Simulation summary

At the r2SCAN level, Ti3ZrO8 [No. 6] shows an average Zr-site bond length (5 nearest neighbors) of 2.028 angstrom.
According to PBE, Y2HfZrO7 [No. 8] has an average Zr-site bond length (5 nearest neighbors) of 2.056 angstrom.